With DFT-r2SCAN, we obtain for RbSeO2F (space group P21/m) (remark: doubtful) a mean electron mass of 1.16 m_e.